First-principles data

Compound; Case; Method; Remark; Result
the reactant complex of the gas-phase ligand exchange MoF5 + AlH(CH3)2 → MoHF4 + Al(CH3)2F; doublet; ωB97X-D3(BJ); -; "Mo-F distance (bond that the reaction breaks) 2.21 Å; Mo-F Mayer bond order (bond that the reaction breaks) 0.28; Al-H distance (bond that the reaction breaks) 1.57 Å; Al-H Mayer bond order (bond that the reaction breaks) 0.96; Mo-H distance (bond that the reaction forms) 4.30 Å; Mo-H Mayer bond order (bond that the reaction forms) 0.00"
vacancy on an O site near the interface of SiO2 with polar-face 4H-SiC (structure model 3); 0.7 Å into the amorphous SiO2 from interface 1, the Si face, (0001), of 4H-SiC against SiO2, total charge 0, reaction: among the atoms of Si-Si + H2, a step that breaks H-H and forms Si-H and Si-H; RPBE; "one path at one site in one model; not checked against measurements"; reaction energy (final less initial state) -1.46 eV